Computed values

Task: estimate the r2SCAN result for substitutional bismuth on the zinc site (site 2 of 3) in Zn3Mo2O9 (P21/m) (sublattice concentration 1/6).
Answer: substitution energy 2.75 eV

Task: estimate the PET-OMat-S (machine-learned potential) result for V2Fe3Al (P4/mmm).
Answer: bulk modulus 186 GPa